Calculated properties

r²SCAN run on Sr7La intermetallic in Fm-3m, cubic finished: Sr 4d contribution to N(EF) in states per eV per Sr atom = 0.63, La 5d contribution to N(EF) in states per eV per La atom = 0.71, La 4f contribution to N(EF) in states per eV per La atom = 0.050
r²SCAN run on orthorhombic perovskite scandium aluminate finished: conduction-band effective mass = 3.60 m₀
r²SCAN run on NiPdPtZn intermetallic in I-4m2, tetragonal finished: magnitude of the Ni spin magnetic moment with spin-orbit coupling = 0.97 μ_B, magnitude of the Pd spin magnetic moment with spin-orbit coupling = 0.17 μ_B, magnitude of the Pt spin magnetic moment with spin-orbit coupling = 0.21 μ_B, total spin moment (SOC included) = 1.26 μB per formula unit
r²SCAN run on YSc3Cu2 intermetallic in Pmc2_1, orthorhombic finished: saturation magnetic polarisation Js = 0.15 T, spin polarization of the density of states at the Fermi level = 39 %
r²SCAN+rVV10 run on Cr2PSe6 in P-31m, trigonal finished: C11 = 107 GPa, C12 = 43.1 GPa, C13 = 27.0 GPa, C33 = 40.2 GPa, C44 = 6.8 GPa, C15 = 5.7 GPa
r²SCAN+rVV10 run on C8H7BrClNO in P21/c finished: formation energy per atom = -0.2 eV/atom
r²SCAN run on Nb6IrGa intermetallic in Pm-3, cubic finished: reflectivity for light of wavelength 450 nm = 60 %, reflectivity for light of wavelength 550 nm = 64 %, reflectivity for light of wavelength 633 nm = 68 %, reflectivity for light of wavelength 650 nm = 69 %
r²SCAN run on HoCo3Ga2 intermetallic in P6/mmm, hexagonal finished: net magnetic moment excluding 4f moments = 0.00 μB per formula unit